Computed values

Q: What does RPBE//rev-vdW-DF2 give for the reaction Si3H8* → SiH3SiH2* + SiH3* on Si-terminated tetragonal MoSi2(112) precovered with 12.1 O per nm² (supercell area of 1.24 nm²) (remark: the surface itself rearranges; the layer has a lower arrangement that the search missed; may include a further rebuilding of the surface; a lower path, on which other bonds change too, may exist; only an estimate, as no saddle converged; the reactant is unbound in this method, so this means little)?
A: The energy barrier for the surface reaction from the adsorbed initial state is 1.48 eV.

Q: What does optB88-vdW//rev-vdW-DF2 give for the elementary step CH2CHNH2* → CH2CHNH* + H* at the Al/Ni-terminated (110) surface of NiAl (remark: the same calculation in rev-vdW-DF2 missed its lab check)?
A: The energy barrier for the surface reaction from the adsorbed initial state is 0.88 eV and the transition-state energy referenced to the vapour-phase reactant is 0.08 eV.

Q: What does rev-vdW-DF2 give for the reaction Pt(Cp)* → Pt* + (Cp)* on Si-terminated PtSi(011) (axes b < a < c) (remark: this method missed its lab check; the saddle has no imaginary mode on a rigid slab)?
A: The energy barrier for the surface reaction from the adsorbed initial state is 0.76 eV.

Q: What does r2SCAN+rVV10//rev-vdW-DF2 give for the reaction Al(Me-amd)* → Al* + Me-amd* on Ru(10-15) (Me-amd: N,N'-dimethylacetamidinate) (remark: the same calculation in rev-vdW-DF2 missed its lab check)?
A: The energy barrier for the surface reaction from the adsorbed initial state is 0.34 eV.

Task: estimate the r2SCAN+rVV10//rev-vdW-DF2 result for the bond scission of adsorbed CH2CHCHCO that gives CHCHCHCO* and H* on rhodium (111) (remark: the same calculation in rev-vdW-DF2 missed its lab check; the slab's lower magnetic state isn't used).
Answer: energy barrier for the surface reaction from the adsorbed initial state 0.54 eV and transition-state energy referenced to the vapour-phase reactant -2.93 eV

Task: estimate the optB88-vdW//rev-vdW-DF2 result for the reaction CH2NH2* → CHNH2* + H* on Mo(321) (remark: the same calculation in rev-vdW-DF2 missed its lab check).
Answer: energy barrier for the surface reaction from the adsorbed initial state 0.89 eV

Task: estimate the r2SCAN+rVV10//rev-vdW-DF2 result for the elementary step H2O* → OH* + H* at the Al/Ir-terminated (110) surface of IrAl (remark: the same calculation in rev-vdW-DF2 missed its lab check).
Answer: energy barrier for the surface reaction from the adsorbed initial state 0.55 eV and transition-state energy referenced to the vapour-phase reactant -0.13 eV

Task: estimate the optB88-vdW//rev-vdW-DF2 result for the reaction CHCHCHCH* → CHCHCH* + CH* on Al-terminated θ-CuAl2(001) (remark: the same calculation in rev-vdW-DF2 missed its lab check).
Answer: energy barrier for the surface reaction from the adsorbed initial state 1.09 eV